Calculations on perovskite CaTiO3 with 4 K on the Ca site and 4 Nb on the Ti site in 8 formula units (one quasi-random realization, no residual stress) with DFT-PBEsol (remark: not checked against measurements; the perovskite cell's tilts and polarity may come from its cation order) yield an energy relative to 0.5 perovskite CaTiO3 + 0.5 perovskite KNbO3 of 167.4 meV per formula unit.